Computed values

Calculations on amorphous In-Zn oxide (In:Zn = 2:1) (defect-free) with LAK ΔSCF on r2SCAN geometries (remark: such values missed their lab check; a learned potential made the glass) yield a sample-minus-crystalline In2O3 shift in the mean O 1s − In 3d binding-energy difference, averaged over 8 quenched samples of -0.13 eV, a change in the average core-level binding-energy difference O 1s minus In 3d from crystalline In2O3, minimum among 8 quenched samples of -0.19 eV, a highest value over 8 quenched samples of the change in the mean O 1s less In 3d binding-energy difference relative to crystalline In2O3 of -0.08 eV, a 1σ spread of the change in the mean binding energy difference (O 1s − In 3d) across 8 quenched samples of 0.04 eV, a sample-minus-crystalline ZnO shift in the mean O 1s − Zn 2p binding-energy difference, averaged over 8 quenched samples of -0.51 eV and a change in the average core-level binding-energy difference O 1s minus Zn 2p from crystalline ZnO, minimum among 8 quenched samples of -0.64 eV.